Calculated properties

When a neutral Te vacancy (site 7 of 7) in Cd6ZnTe7 in R3m (42-atom cell) is calculated with DFT (PBEsol), the computed maximum bandgap in the neighbourhood of the Fermi energy is 0.742 eV and the computed HOMO-LUMO energy gap ΔE_HL is 0.742 eV.